Simulation summary

crystal & space group & functional & result \\
\hline
BiPt$_2$Te$_3$ & P-3m1 & r2SCAN+rVV10 & intensity reflection coefficient at 450 nm 59 %; intensity reflection coefficient at 550 nm 58 %; intensity reflection coefficient at 633 nm 57 %; intensity reflection coefficient at 650 nm 57 % \\
WPd4Au & Pmmm & r²SCAN & average QTAIM atomic volume of W 14.1 Å^3; average QTAIM atomic volume of Pd 15.1 Å^3; average QTAIM atomic volume of Au 17.5 Å^3 \\